Computed values

1. B2 MgSc in Pm-3m, +2% uniaxial strain along [110], other dimensions held: PET-MAD-S 1.6 (machine-learned potential) E_strained − E_unstrained 3.260 meV/atom, uniaxial stress σ (positive in tension) 2.182 GPa
2. SnS2 in No. 227, +0.5% isotropic strain within the (001) plane: CHGNet 0.3.0 (machine-learned potential) E_strained − E_unstrained 0.106 meV/atom, avg. in-plane stress (+ = tension) 0.146 GPa